{"formula": "InGaSeTe", "sg": "P63mc", "case": "sheet, 2 layers", "xc": "PET-MAD-S 1.6+D3(BJ) (machine-learned potential)", "cleavage energy [J/m²]": 0.30}
{"formula": "BSe", "sg": "Fmm2", "case": "freestanding sheet, thickness of 4 layers", "xc": "PET-MAD-S 1.6+D3(BJ) (machine-learned potential)", "cleavage energy [J/m²]": 0.33}
{"formula": "W2Mo3S6Se4", "sg": "Cm", "case": "sheet, 2 layers", "xc": "rVV10", "cleavage energy [J/m²]": 0.48}
{"formula": "Hf₂SnS₅Se", "sg": "Cm", "case": "freestanding sheet, 1L", "xc": "r²SCAN+D3(BJ)", "cleavage energy [J/m²]": 0.30}
{"formula": "PoHgSe₂", "sg": "C2/m", "case": "freestanding sheet, thickness of 2 layers", "xc": "HSE06+D3", "cleavage energy [J/m²]": 0.38}
{"formula": "CoPtSe₄", "sg": "P2/m", "case": "freestanding sheet, thickness of 2 layers", "xc": "r²SCAN+rVV10", "cleavage energy [J/m²]": 0.72}
{"formula": "MgSn₇O₈", "sg": "Amm2", "case": "freestanding sheet, thickness of 2 layers", "xc": "r²SCAN+D3(BJ)", "cleavage energy [J/m²]": 0.48}
{"formula": "ZrSn₂S₄Se₂", "sg": "C2/m", "case": "freestanding sheet, thickness of 2 layers", "xc": "r²SCAN+rVV10", "cleavage energy [J/m²]": 0.28}
{"formula": "MoVS3Se", "sg": "Cm", "case": "sheet, 1 layer", "xc": "r²SCAN+D3(BJ)", "cleavage energy [J/m²]": 0.50}
{"formula": "InSbSTe2", "sg": "Pm", "case": "sheet, 2 layers", "xc": "PET-MAD-S 1.6+D3(BJ) (machine-learned potential)", "cleavage energy [J/m²]": 0.40}
{"formula": "FeNiSe₄", "sg": "C2/m", "case": "freestanding sheet, 1L", "xc": "r²SCAN+rVV10", "cleavage energy [J/m²]": 0.43}
{"formula": "NbS₂", "sg": "R-3m", "case": "freestanding sheet, 1L", "xc": "rev-vdW-DF2", "cleavage energy [J/m²]": 0.38}